First-principles data

| Crystal | Case | Theory | Remark | O-Mo bond distance [Å] | O–Zn bond length to the surface [Å] | Vertical distance above the highest heavy atom of the adsorbate-free surface [Å] |
|---|---|---|---|---|---|---|
| wurtzite ZnO(10-10) fluorinated to 11.9 F/nm² | O atom (bonded to Mo, and to Zn of the surface; one of 2 alike) of intact adsorbed MoO2Cl2, coverage 0.75 per nm² | r2SCAN+rVV10 | the surface is metastable, as it has a lower form; partly dissociated, with a bond stretched by over 18%; at best metastable, as a reacted form is lower; a bond of the surface opens | 1.72 | 2.11 | 0.1 |